Computed values

PET-OMat-S (machine-learned potential) run on karelianite (vanadium sesquioxide), (11-20) surface, 9.5 Å thick film finished: surface formation energy = 1.4 J m⁻²
r2SCAN+SOC run on KRh2As2(100) slab (space group #139), 7.9 Å thick film (remark: doubtful: it includes the strain energy of another functional's geometry) finished: surface formation energy = 1.0 J m⁻²